{"formula": "Fe", "sg": "Im-3m", "case": "decohesion at a (100) layer of interstitial hydrogen atoms, Γ_H = 3.22 nm⁻² (1 per 4 primitive 2D cells), cell charge q = 0, cleaved between atomic planes spaced by 1.39 Å", "xc": "PBEsol", "cohesive stress at a rigid separation of 0.25 Å [GPa]": 27.6, "cohesive stress at a rigid separation of 0.45 Å [GPa]": 37.4, "cohesive stress at a rigid separation of 0.6 Å [GPa]": 39.4, "cohesive stress at a rigid separation of 0.65 Å [GPa]": 39.2, "cohesive stress at a rigid separation of 0.9 Å [GPa]": 34.5, "cohesive stress at a rigid separation of 1.4 Å [GPa]": 20.6}